Computed values

Compound; Case; Theory; Remark; Initial-state Zn 1s binding-energy shift (relative to its element's mean in the defect-free film) [eV]; Initial-state Zn 1s binding-energy shift (relative to the same atom without the defect) [eV]
InGaZnO₄ quenched into the amorphous state at 270 K ps⁻¹; "Zn atom (bonded to 4 O; 2.38 Å from the defect) at interstitial H (charge +1; as a hydroxyl; nearest metals Ga at 2.4 Å, Zn at 2.4 Å, Zn at 2.6 Å, Zn at 2.9 Å and Zn at 3.2 Å)"; r2SCAN; "not checked against measurements; a learned potential made the glass; without the cell's charged background, about 0.2 eV higher per unit of positive charge; with the core hole its sign may differ"; 0.23; 0.36